Relaxed structures from a DFT study of an adlayer of P(CH3)3 on Al/Cu-terminated θ-CuAl2(101)

They can include metastable forms and reference structures, such as a clean host or a free molecule. Learned potentials proposed many of the starting structures, and made any amorphous part.

A slab (Al48C18Cu24H54P6), relaxed in rev-vdW-DF2 with the first 30 atoms held:
150
Lattice="12.0884 0 0 -3.0221 11.6434 0 0 0 25" pbc="T T F"
Al 3.979 2.763 6
Al 10.023 2.763 6
Al 0.957 6.644 6
Al 7.001 6.644 6
Al -2.065 10.525 6
Al 3.979 10.525 6
Cu 0 1.254 6.348
Cu 6.044 1.254 6.348
Cu 3.022 5.135 6.348
Cu 9.066 5.135 6.348
Cu 0 9.016 6.348
Cu 6.044 9.016 6.348
Al 0.957 3.626 6.696
Al 7.001 3.626 6.696
Al 3.979 7.507 6.696
Al 10.023 7.507 6.696
Al 0.957 11.388 6.696
Al 7.001 11.388 6.696
Al 2.065 1.235 7.896
Al 8.11 1.235 7.896
Al -0.957 5.116 7.896
Al 5.088 5.116 7.896
Al 2.065 8.997 7.896
Al 8.11 8.997 7.896
Cu 3.022 3.607 8.244
Cu 9.066 3.607 8.244
Cu 0 7.488 8.244
Cu 6.044 7.488 8.244
Cu 3.022 11.369 8.244
Cu 9.066 11.369 8.244
Al 5.048 2.079 8.548
Al 8.07 5.961 8.547
Al -0.997 9.842 8.547
Al 11.117 2.099 8.593
Al 2.05 5.979 8.592
Al 5.073 9.861 8.592
Al 6.99 3.601 9.604
Al 10.012 7.482 9.605
Al 0.945 11.362 9.605
Al 4.016 7.463 9.849
Al 7.039 11.345 9.85
Al 0.995 3.582 9.85
Cu 2.986 1.982 10.079
Cu 6.008 5.864 10.079
Cu 9.031 9.744 10.079
Cu 8.976 2.05 10.28
Cu -0.091 5.93 10.28
Cu 2.932 9.811 10.279
Al 1.178 0.225 10.544
Al 7.061 0.42 10.511
Al 4.202 4.105 10.546
Al 10.083 4.302 10.512
Al 7.224 7.987 10.544
Al 1.016 8.182 10.511
Al 11.249 1.962 11.419
Al 2.183 5.842 11.419
Al 5.205 9.724 11.419
Al 4.613 1.488 11.843
Al 7.637 5.371 11.843
Al -1.428 9.255 11.844
Al 7.1 2.567 12.098
Al 10.124 6.45 12.1
Al 1.063 10.326 12.1
Cu 9.247 0.406 12.207
Cu 0.182 4.287 12.207
Cu 3.203 8.17 12.207
Al 1.772 2.227 12.277
Al 4.795 6.112 12.277
Al 7.818 9.992 12.277
Cu 3.071 0.471 13.512
Cu 6.095 4.359 13.514
Cu 9.12 8.243 13.517
H 10.111 3.543 13.842
H 1.042 7.427 13.844
H 4.064 11.308 13.842
P 9.622 1.202 14.321
H -0.039 1.5 14.258
P 0.557 5.085 14.321
H 2.983 5.388 14.257
P 3.579 8.966 14.321
H 6.006 9.269 14.258
H 8.422 3.293 14.352
H -0.646 7.174 14.355
H 2.376 11.055 14.354
C 9.465 3.003 14.553
C 0.397 6.885 14.555
C 3.42 10.766 14.553
H 2.525 3.731 14.668
H 5.546 7.612 14.668
H 8.564 11.487 14.669
C 11.348 0.9 14.86
C 2.284 4.786 14.859
C 5.306 8.667 14.86
H 4.345 2.889 14.959
H 7.364 6.765 14.957
H -1.7 10.652 14.974
H 5.604 1.736 15.396
H 8.624 5.618 15.409
H -0.443 9.496 15.41
H 9.729 3.266 15.582
H 0.662 7.146 15.584
H 3.685 11.028 15.582
C 4.64 2.154 15.718
C 7.657 6.036 15.723
C -1.407 9.915 15.732
P 3.402 0.821 15.82
P 6.421 4.702 15.825
P 9.442 8.584 15.828
C 8.789 0.707 15.906
H 7.763 1.095 15.924
H 11.477 1.128 15.93
C -0.275 4.585 15.905
H 2.412 5.014 15.928
H 10.788 4.973 15.925
C 2.746 8.468 15.904
H 1.72 8.855 15.923
H 5.433 8.896 15.929
H -0.298 3.497 16.025
H 2.723 7.379 16.025
H 5.743 11.262 16.029
H 1.542 2.371 16.134
H 4.562 6.252 16.138
H 7.586 10.138 16.148
H 9.35 1.152 16.744
H 4.748 2.641 16.697
H 0.288 5.027 16.743
H 7.759 6.529 16.699
H 3.308 8.911 16.743
H -1.298 10.399 16.712
C 2.079 1.675 16.787
C 5.097 5.555 16.791
C 8.12 9.437 16.797
H 8.175 3.375 16.937
H -0.896 7.248 16.932
H 2.133 11.135 16.93
H 1.36 0.942 17.177
C 7.206 3.782 17.246
H 4.376 4.823 17.18
C -1.864 7.655 17.244
H 7.398 8.705 17.184
C 1.165 11.544 17.241
H 2.518 2.23 17.633
H 6.581 2.951 17.597
H 5.535 6.11 17.638
H 9.598 6.823 17.59
H 8.56 9.987 17.646
H 0.539 10.716 17.593
H 4.352 0.6 18.078
H 7.369 4.481 18.083
H -1.701 8.349 18.085

A slab (Al48C18Cu24H54P6), relaxed in rev-vdW-DF2 with the first 30 atoms held:
150
Lattice="12.0884 0 0 -3.0221 11.6434 0 0 0 25" pbc="T T F"
Al 3.979 2.763 6
Al 10.023 2.763 6
Al 0.957 6.644 6
Al 7.001 6.644 6
Al -2.065 10.525 6
Al 3.979 10.525 6
Cu 0 1.254 6.348
Cu 6.044 1.254 6.348
Cu 3.022 5.135 6.348
Cu 9.066 5.135 6.348
Cu 0 9.016 6.348
Cu 6.044 9.016 6.348
Al 0.957 3.626 6.696
Al 7.001 3.626 6.696
Al 3.979 7.507 6.696
Al 10.023 7.507 6.696
Al 0.957 11.388 6.696
Al 7.001 11.388 6.696
Al 2.065 1.235 7.896
Al 8.11 1.235 7.896
Al -0.957 5.116 7.896
Al 5.088 5.116 7.896
Al 2.065 8.997 7.896
Al 8.11 8.997 7.896
Cu 3.022 3.607 8.244
Cu 9.066 3.607 8.244
Cu 0 7.488 8.244
Cu 6.044 7.488 8.244
Cu 3.022 11.369 8.244
Cu 9.066 11.369 8.244
Al 5.05 2.087 8.577
Al 11.103 2.085 8.608
Al 2.038 5.965 8.608
Al 8.075 5.957 8.578
Al -0.957 9.848 8.569
Al 5.054 9.837 8.594
Al 6.996 3.589 9.707
Al 10.004 7.479 9.677
Al 0.937 11.368 9.706
Al 0.956 3.584 9.803
Al 3.977 7.454 9.814
Al 6.984 11.327 9.787
Cu 6.024 5.929 10.116
Cu 9.077 9.798 10.074
Cu 9.052 2.019 10.198
Cu 2.994 2.059 10.153
Cu -0.03 5.898 10.194
Cu 2.984 9.768 10.176
Al 1.002 0.512 10.454
Al 7.014 0.476 10.491
Al 4.018 4.365 10.5
Al 10.005 4.399 10.53
Al 0.961 8.268 10.549
Al 7.041 8.279 10.506
Al 2.078 5.888 11.542
Al 5.111 9.772 11.506
Al 5.015 1.972 11.646
Al 11.139 2.022 11.59
Al 8.037 5.932 11.647
Al -0.994 9.791 11.655
Cu 6.053 4.327 12.038
Cu 2.986 0.458 12.076
Cu 9.038 8.286 12.055
Cu 9.106 0.44 12.229
Al 7.629 2.54 12.193
Al -1.374 6.6 12.169
Al 1.787 10.553 12.209
Al 8.182 10.658 12.226
Al 1.687 2.561 12.335
Cu -0.057 4.402 12.316
Al 4.797 6.451 12.297
Cu 3.028 8.26 12.295
H 9.407 2.969 14.104
H -0.016 8.128 14.201
H 8.914 4.671 14.253
H 5.291 9.251 14.289
H 1.779 5.634 14.36
P 5.836 11.638 14.446
P -0.788 4.45 14.549
P 2.409 8.002 14.505
H 7.023 9.543 14.534
H 6.426 0.024 14.649
H 5.162 3.17 14.698
C 9.563 3.892 14.682
H 0.68 9.663 14.745
C 6.015 9.861 14.847
H 3.459 5.874 14.9
C 0.717 8.573 14.893
H 3.444 3.385 15.044
C 2.427 6.24 15.011
H 0.281 2.315 15.098
H -1.748 10.46 15.144
C 7.259 0.467 15.22
H 7.151 1.56 15.155
H 11.082 0.482 15.296
H -1.534 6.664 15.3
C 4.405 3.092 15.495
C 0.162 3.283 15.602
H 8.277 7.434 15.642
C 10.063 0.639 15.675
H 9.28 3.734 15.736
C -0.94 5.852 15.743
H 4.327 2.045 15.827
H 1.17 3.694 15.754
H 6.555 7.046 15.844
H 9.915 1.706 15.855
H 0.444 8.341 15.931
H 5.912 9.706 15.931
H 0.042 6.238 16.027
C 3.274 8.659 15.997
H 3.382 9.747 15.954
H 2.129 6.13 16.067
H 4.264 8.195 16.087
C -1.967 10.304 16.212
H 0.885 11.481 16.235
H 7.206 0.158 16.277
C 7.532 7.035 16.35
H 9.03 10.223 16.331
H -1.516 9.351 16.534
H 9.944 0.093 16.625
H -0.313 3.132 16.585
H 10.637 5.481 16.645
H 7.779 5.987 16.585
H 7.141 3.373 16.886
P 4.852 4.245 16.866
H 2.676 8.391 16.883
P 1.669 0.091 17.209
C 0.459 11.334 17.239
C 6.288 3.31 17.579
H 0.643 10.294 17.558
H 6.049 2.247 17.749
H 2.578 4.144 17.782
H 4 0.369 17.932
P 7.485 8.093 17.867
C 3.563 3.784 18.116
H 9.901 7.759 18.135
H 3.494 2.695 18.27
H 5.234 7.277 18.396
H 6.594 3.762 18.534
C 9.012 7.464 18.71
H 8.997 6.365 18.803
C 6.221 7.187 18.872
C -1.799 11.127 18.903
H 6.462 6.117 18.975
H 9.194 11.078 18.995
H 3.793 4.27 19.076
H -1.384 10.126 19.107
H 1.601 0.186 19.66
H 9.095 7.907 19.714
H 6.165 7.64 19.873

A slab (Al48C18Cu24H54P6), relaxed in rev-vdW-DF2 with the first 30 atoms held:
150
Lattice="12.0884 0 0 -3.0221 11.6434 0 0 0 25" pbc="T T F"
Al 3.979 2.763 6
Al 10.023 2.763 6
Al 0.957 6.644 6
Al 7.001 6.644 6
Al -2.065 10.525 6
Al 3.979 10.525 6
Cu 0 1.254 6.348
Cu 6.044 1.254 6.348
Cu 3.022 5.135 6.348
Cu 9.066 5.135 6.348
Cu 0 9.016 6.348
Cu 6.044 9.016 6.348
Al 0.957 3.626 6.696
Al 7.001 3.626 6.696
Al 3.979 7.507 6.696
Al 10.023 7.507 6.696
Al 0.957 11.388 6.696
Al 7.001 11.388 6.696
Al 2.065 1.235 7.896
Al 8.11 1.235 7.896
Al -0.957 5.116 7.896
Al 5.088 5.116 7.896
Al 2.065 8.997 7.896
Al 8.11 8.997 7.896
Cu 3.022 3.607 8.244
Cu 9.066 3.607 8.244
Cu 0 7.488 8.244
Cu 6.044 7.488 8.244
Cu 3.022 11.369 8.244
Cu 9.066 11.369 8.244
Al 5.059 2.08 8.573
Al 11.1 2.081 8.607
Al 2.034 5.962 8.607
Al 8.081 5.961 8.573
Al -0.986 9.842 8.573
Al 5.056 9.843 8.607
Al 6.985 3.596 9.697
Al 10.007 7.477 9.697
Al 0.941 11.358 9.698
Al 0.95 3.579 9.787
Al 3.972 7.46 9.787
Al 6.995 11.341 9.787
Cu 3.001 2.044 10.113
Cu 6.023 5.925 10.113
Cu 9.045 9.806 10.113
Cu 9.037 2.011 10.197
Cu -0.029 5.892 10.197
Cu 2.993 9.773 10.197
Al 0.985 0.491 10.488
Al 7.001 0.49 10.525
Al 4.007 4.372 10.487
Al 10.023 4.37 10.525
Al 0.957 8.252 10.525
Al 7.028 8.253 10.488
Al 5.011 1.999 11.639
Al 11.145 2.008 11.553
Al 2.078 5.889 11.554
Al 8.032 5.88 11.639
Al -1.034 9.761 11.638
Al 5.1 9.771 11.554
Cu 9.033 8.22 12.05
Cu 2.989 0.458 12.05
Cu 6.011 4.338 12.05
Al 7.673 2.641 12.192
Al -1.396 6.519 12.191
Al 1.629 10.404 12.192
Cu 9.058 0.492 12.314
Al 1.781 2.608 12.262
Cu -0.008 4.373 12.313
Al 4.802 6.488 12.263
Cu 3.014 8.254 12.312
Al 7.823 10.369 12.263
H 9.083 3.664 14.187
H 0.018 7.531 14.179
H 3.037 11.437 14.184
H 11.276 1.622 14.418
H 2.219 5.503 14.421
H 5.226 9.387 14.42
P 8.451 0.186 14.535
P -0.614 4.065 14.535
P 2.405 7.947 14.533
H 6.401 1.471 14.645
H 9.42 5.345 14.643
H 0.342 9.215 14.628
C 0.613 8.172 14.85
C 6.663 0.424 14.858
H 0.812 2.161 14.894
H 4.564 3.413 14.871
C 9.685 4.298 14.858
H 3.839 6.05 14.902
H 7.574 7.29 14.874
H 6.852 9.923 14.897
H -1.509 11.172 14.871
C -0.264 2.342 15.043
C 2.761 6.227 15.047
C 5.776 10.107 15.045
H 2.988 3.272 15.681
H 6.001 7.155 15.691
H 9.014 11.021 15.7
C 4.065 3.087 15.8
C 7.078 6.967 15.805
C -1.994 10.842 15.805
H 6.413 0.199 15.907
H 4.213 2.003 15.924
H 9.437 4.075 15.907
H 7.222 5.882 15.93
H 0.363 7.952 15.899
H -1.839 9.758 15.926
H 9.065 2.073 16.018
H -0.002 5.951 16.019
H 3.007 9.841 16.01
C 9.108 0.982 16.069
H -0.495 2.194 16.107
C 0.044 4.86 16.068
H 2.527 6.081 16.11
C 3.054 8.75 16.065
H 5.543 9.96 16.109
H 10.142 0.663 16.238
H 1.079 4.543 16.234
H 4.089 8.435 16.238
H 6.977 3.52 16.45
H 9.994 7.393 16.437
H 0.92 11.294 16.403
H 8.494 0.636 16.915
H -0.568 4.511 16.915
H 2.439 8.405 16.911
P 1.699 0.175 17.225
P 4.722 4.062 17.228
P 7.745 7.941 17.229
C 9.418 7.15 17.343
C 0.359 11.044 17.316
H 6.323 2.179 17.439
C 6.396 3.275 17.352
H 9.342 6.054 17.431
H 0.295 9.947 17.404
H 6.938 3.664 18.227
H 9.966 7.538 18.215
H 0.915 11.436 18.181
H 4.064 2.104 18.611
C 3.892 3.191 18.636
H 2.807 3.369 18.593
H 7.092 5.984 18.617
C 6.921 7.072 18.642
H 5.837 7.252 18.605
H -1.936 9.85 18.614
C -2.121 10.935 18.644
H 8.88 11.101 18.618
H 4.269 3.593 19.587
H 7.305 7.474 19.591
H -1.734 11.34 19.59
